Calculated properties

r²SCAN run on orthorhombic RhMg₂Ca(011) slab (Pnma), outermost layer CaMg, subsurface Rh finished: isotropic part of the surface stress tensor (positive for tension) = 0.6 N/m
r²SCAN run on V3PN (Cmcm), (130) surface, ending in P over V finished: isotropic part of the surface stress tensor (positive for tension) = 3.2 N/m
r²SCAN run on cubic TiCo₂Si(100) slab (Fm-3m), outermost layer half a plane of Co, subsurface TiSi finished: isotropic part of the surface stress tensor (positive for tension) = 3.6 N/m
r²SCAN run on cubic RhMn(111) slab (Pm-3m), outermost layer half a plane of Rh, subsurface Mn finished: isotropic part of the surface stress tensor (positive for tension) = 1.5 N/m
r²SCAN+rVV10 run on tetragonal Ba₄P₂O(101) slab (I4/mmm), outermost layer half a plane of BaO, subsurface Ba finished: isotropic part of the surface stress tensor (positive for tension) = 0.5 N/m
r²SCAN run on Y2ScN3 (Immm), (010) surface, ending in Y2ScN3 over Y2ScN3 finished: isotropic part of the surface stress tensor (positive for tension) = 2.6 N/m
r²SCAN+U run on orthorhombic MoTaO₄(010) slab (Cmmm), outermost layer O, subsurface TaMoO₂ finished: isotropic part of the surface stress tensor (positive for tension) = 0.6 N/m
r²SCAN run on Cu2CdGeSe2S2 (C2), (100) surface, ending in half a plane of Cu over SeS finished: isotropic part of the surface stress tensor (positive for tension) = 0.0 N/m
r²SCAN run on rhombohedral Zr₃HfN₄(0001) slab (R-3m), outermost layer half a plane of Zr, subsurface N, Zr and N finished: isotropic part of the surface stress tensor (positive for tension) = 0.7 N/m
r²SCAN run on orthorhombic IrRu₄Y₂B₄(010) slab (Fmmm), outermost layer half a plane of Y₂Ir, subsurface 2 B finished: isotropic part of the surface stress tensor (positive for tension) = 0.5 N/m
r²SCAN run on orthorhombic Ni₃Y₂Si₅(021) slab (Ibam), outermost layer Ni3Y2Si5, subsurface Ni3Y2Si5 finished: isotropic part of the surface stress tensor (positive for tension) = 2.3 N/m
r²SCAN run on LaMg3Zn2 (C2/m), (010) surface, ending in LaMg3Zn2 over LaMg3Zn2 finished: isotropic part of the surface stress tensor (positive for tension) = 0.3 N/m
r²SCAN run on monoclinic TiHf₅N₆(131) slab (C2/m), outermost layer TiHf5N6, subsurface TiHf5N6 finished: isotropic part of the surface stress tensor (positive for tension) = 4.5 N/m
r²SCAN run on half-Heusler CuMgSb(100) slab, outermost layer half a plane of Cu, subsurface MgSb finished: isotropic part of the surface stress tensor (positive for tension) = -0.2 N/m
r²SCAN run on monoclinic yttrium diselenide (YSe₂) (P2₁/c), (001) face, outermost layer YSe₂, subsurface YSe₂ finished: isotropic part of the surface stress tensor (positive for tension) = 0.0 N/m
r²SCAN run on orthorhombic Fe₂ScSi₂(011) slab (Pbcm), outermost layer Sc, subsurface Si finished: isotropic part of the surface stress tensor (positive for tension) = 1.1 N/m
r²SCAN run on tetragonal Pd₂LaSbP(100) slab (P4/nmm), outermost layer Pd2LaSbP, subsurface Pd2LaSbP finished: isotropic part of the surface stress tensor (positive for tension) = 1.6 N/m
r²SCAN run on cubic In₂RhLi(111) slab (Fm-3m), outermost layer half a plane of Li, subsurface In finished: isotropic part of the surface stress tensor (positive for tension) = 2.1 N/m
r²SCAN run on SrPb (Cmcm), (010) surface, ending in Sr over Pb finished: isotropic part of the surface stress tensor (positive for tension) = 0.4 N/m
r²SCAN run on monoclinic NbHf₅C₆(10-1) slab (C2/m), outermost layer NbHf5C6, subsurface NbHf5C6 finished: isotropic part of the surface stress tensor (positive for tension) = 3.2 N/m
r²SCAN run on hexagonal Ag₃F₄(10-10) slab (P6₃/m), outermost layer Ag, subsurface AgF₂ finished: isotropic part of the surface stress tensor (positive for tension) = 0.5 N/m
r²SCAN+rVV10 run on BaSrMgSbP (Cmc21), (130) surface, ending in Sr over Mg finished: isotropic part of the surface stress tensor (positive for tension) = 0.4 N/m
r²SCAN run on trigonal terbium trihydride(0001) slab, outermost layer 3 H, subsurface H finished: isotropic part of the surface stress tensor (positive for tension) = 1.2 N/m
r²SCAN run on orthorhombic IrErGe₂(100) slab (Immm), outermost layer IrErGe2, subsurface IrErGe2 finished: isotropic part of the surface stress tensor (positive for tension) = 1.7 N/m